Al₂AsSb (R3m) was studied in PBEsol, where its bulk modulus B0 equals 61 GPa.